Simulation summary

Q: What does r²SCAN+U give for NpPbRbCl₆ (P3̄1c)?
A: The mean Bader charge on rubidium atoms is 0.90 e, the mean Bader charge on lead atoms is 1.35 e, the mean Bader charge on neptunium atoms is 2.11 e and the mean Bader charge on chlorine atoms is -0.73 e.

Q: What does r²SCAN+rVV10 give for SnCaSb (P4/nmm)?
A: The mean Bader charge on calcium atoms is 1.41 e, the mean Bader charge on tin atoms is -0.06 e and the mean Bader charge on antimony atoms is -1.35 e.